| Compound | System | Theory | Zero-point energy change on adsorption [eV] | Work function change on adsorption (one adsorbate per 1.49 nm²) [eV] | Highest harmonic wavenumber of the adsorbate [cm-1] |
|---|---|---|---|---|---|
| Al(C2H5)2(dmap) adsorbed on Al-terminated NiAl(100) | dmap: 1-dimethylamino-2-propoxide | rev-vdW-DF2 | 0 | -1.05 | 3029 |